Calculated properties

| Crystal | Space group | Method | Remark | Formation energy per atom [eV per atom] |
|---|---|---|---|---|
| SnCuGd | P6_3mc | PET-OMat-S (machine-learned potential) | - | -0.61 |
| CuSnO2 | P4/nmm | PBEsol+D3(BJ) | doubtful: it includes the strain energy of another functional's geometry | -0.86 |
| ordered Sn0.375Ge0.625 | Pm | rev-vdW-DF2 | doubtful: it includes the strain energy of another functional's geometry | 0.06 |
| Ti3Si3N8 | P-6 | MACE-MPA-0 (machine-learned potential) | - | -1.14 |
| VTiO4 | Imm2 | r2SCAN+D3(BJ)-ATM | doubtful: it includes the strain energy of another functional's geometry | -2.94 |
| InAgPCl | P3m1 | PBEsol | - | -0.33 |
| Ge11Sn | Cm | PBE | doubtful: it includes the strain energy of another functional's geometry | 0.04 |
| Ti2LaKO6 | Fm-3m | r2SCAN | - | -3.30 |